Calculated properties

TiCrN2 (P4/mmm, tetragonal), m/n superlattice, m = 3, n = 3 by PBEsol (remark: not the ground state) → ΔEf -1.20 eV/atom
Hf2Zr2CN3 (Cm, monoclinic), m/n superlattice, m = 4, n = 4 by PBE → ΔEf -1.74 eV/atom
PdNiTe2Se2 (P2, monoclinic), m/n superlattice, m = 2, n = 2 by PBEsol → ΔEf -0.28 eV/atom
TaVCN (P3m1, trigonal) by PBEsol → ΔEf -0.76 eV/atom
Au2Pd3 (Immm, orthorhombic) by MACE-MPA-0 (machine-learned potential) → ΔEf -0.07 eV/atom
MoAlN2 (P3m1, trigonal) by LDA → ΔEf -0.95 eV/atom
Ni2GeAl (P4/mmm, tetragonal) by MACE-MPA-0 (machine-learned potential) (remark: doubtful: it relaxed to a cell whose proportions differ from the given one's by over 8%) → ΔEf -0.37 eV/atom
Ti4CN3 (Cmmm) by PBEsol → ΔEf -1.72 eV/atom
ordered Ti2Al0.5In0.5N (P-3m1, trigonal), m/n superlattice, m = 2, n = 2 by PBEsol → ΔEf -1.26 eV/atom
TiNbRu4Al2 (P4/mmm), 2 + 2 superlattice by revPBE (remark: doubtful: it includes the strain energy of another functional's geometry) → ΔEf -0.65 eV/atom
AgGaO2 (silver gallium oxide) (P3m1, trigonal) by MACE-MPA-0 (machine-learned potential) → ΔEf -1.08 eV/atom
Cd3SSe2 (Imm2, orthorhombic) by PET-OMAD-S+D3(BJ) (machine-learned potential) → ΔEf -0.54 eV/atom
Fe2CoNiB4 (Pm, monoclinic), m/n superlattice, m = 1, n = 1 by PBE → ΔEf -0.35 eV/atom
TiS2 (titanium(IV) sulfide), two-dimensional structure by MACE-MPA-0 (machine-learned potential) (remark: doubtful: it includes the strain energy of another functional's geometry) → ΔEf -1.28 eV/atom
Hf2S2TeSe (P3m1), 1 + 1 superlattice by revPBE (remark: doubtful: it includes the strain energy of another functional's geometry) → ΔEf -1.25 eV/atom
InAlAsBi (Pmm2, orthorhombic) by PET-OMAD-S (machine-learned potential) → ΔEf -0.06 eV/atom